Simulation summary

| crystal | symmetry | method | m_e* [m₀] |
|---|---|---|---|
| HAsTeO5 | P21/c, No. 14 | r²SCAN+rVV10 | 0.85 |
| PuPaMg2O8 | Cmmm, No. 65 | r²SCAN | 11.00 |
| ZnNa2AsH | P21/m, No. 11 | r²SCAN | 0.30 |
| MnRb2I5 | I4mm, No. 107 | r²SCAN+U+rVV10 | 0.70 |
| CuTl3F6 | R-3m, No. 166 | r²SCAN | 8.60 |
| CaHfB2O6 | R-3, No. 148 | r²SCAN | 1.70 |
| Ba3MgIr2O9 | P63/mmc | HSE06 | 9.30 |
| Cd2CaCs2Se4 | C2/m, No. 12 | r²SCAN+rVV10 | 0.26 |